Simulation summary

crystal	space group	functional	formation energy per atom [eV per atom]
Ca6SbP5	P31m	PET-OMat-S (machine-learned potential)	-1.03